Compound & Space group & Case & Theory & Remark & Result \\
\hline
MnCo5Ga2 & #123 & - & DFT (r2SCAN) & - & volume 11.6 Å³/atom \\
Cu2GeSeS2 & #44 & (101) facet & DFT (r2SCAN) & - & surface energy 0.40 J/m2 \\
Y2AuSn & Amm2 & - & r2SCAN with spin-orbit coupling & - & mean spin splitting at the Fermi level in r2SCAN 118 meV \\
Lu3Au3Bi4 & #220 & - & r2SCAN with spin-orbit coupling & - & inversion energy by r2SCAN (negative if inverted) 0.36 eV \\
Cu2SnSe2S & Cc & temperature: 300 & Boltzmann equation in r2SCAN & without scattering by electrons & mean lattice thermal conductivity at 300 K by the Boltzmann equation in r2SCAN 6.31 W/(m K); lattice thermal conductivity in its worst direction at 300 K by the Boltzmann equation in r2SCAN 6.02 W/(m K); ratio of the best direction's lattice thermal conductivity to the worst's at 300 K by the Boltzmann equation in r2SCAN 1.12 \\
Hg4CdSe5 & #119 & - & DFT (r2SCAN) & - & net moment 0.00 μB/atom \\
MgCdSn2P4 & #82 & - & DFT (r2SCAN) & - & lattice thermal conductivity along a at 300 K by the Boltzmann equation in r2SCAN 15.29 W/(m K); lattice thermal conductivity along b at 300 K by the Boltzmann equation in r2SCAN 15.29 W/(m K); lattice thermal conductivity along c at 300 K by the Boltzmann equation in r2SCAN 15.65 W/(m K); free path beyond which half of the heat is carried at 300 K by the Boltzmann equation in r2SCAN 338.3 nm; mean lattice thermal conductivity with one isotope of each element at 300 K by the Boltzmann equation in r2SCAN 16.26 W/(m K); share of the heat-carrying phonons' scattering that is by four-phonon collisions at 300 K by the Boltzmann equation in r2SCAN 12.8 % \\
TiO(SO4) & #33 & - & hybrid DFT (HSE06) & - & computed band gap 4.21 eV \\
Fe5Al4Si & #123 & - & DFT (r2SCAN) & - & volume 12.1 Å³/atom \\
Zn3Se2S & Cc & temperature: 300, grain: 20, mass of: Zn, mass: 24.3 & Boltzmann equation in r2SCAN+rVV10, with Zn's mass set to 24.3 & - & mean lattice thermal conductivity at 300 K by the Boltzmann equation in r2SCAN, with one element's mass changed 18.30 W/(m K); lattice thermal conductivity in its best direction at 300 K by the Boltzmann equation in r2SCAN, with one element's mass changed 19.52 W/(m K); lattice thermal conductivity in its worst direction at 300 K by the Boltzmann equation in r2SCAN, with one element's mass changed 16.85 W/(m K); ratio of the best direction's lattice thermal conductivity to the worst's at 300 K by the Boltzmann equation in r2SCAN, with one element's mass changed 1.16; mean lattice thermal conductivity with one isotope of each element at 300 K by the Boltzmann equation in r2SCAN, with one element's mass changed 19.07 W/(m K); mean width of the phonons, as a share of their frequency, at 300 K by the Boltzmann equation in r2SCAN, with one element's mass changed 0.84 % \\
NaBiO3 & #62 & - & DFT (r2SCAN) & - & density-of-states mass of the electrons 0.69 mₑ; density-of-states mass of the holes 10.28 mₑ; electrons' least distance to the next band, among the states near their edge 1.53 eV; electron mass in the lightest direction 0.63 mₑ; electron mass in the heaviest direction 0.84 mₑ; distance from the electrons' edge to the other spin's 0.00 eV \\
NaDyO2 & C2/c & - & DFT (r2SCAN) & - & density 6.66 g/cm³; energy above competing phases -122 meV/atom \\